## tetragonal TiZn in P4/nmm
rMS-RPBEl results
calculated band gap: 0.0 eV

## Y2Cu2Te in P-6m2
MN15-L results
calculated band gap: 0.0 eV

## trigonal In6PAs5 in P3m1
LDA results
calculated band gap: 0.0 eV

## tetragonal Al4P3As in P-4m2, +0.8% [100] uniaxial strain
MN12-SX results
calculated band gap: 2.1 eV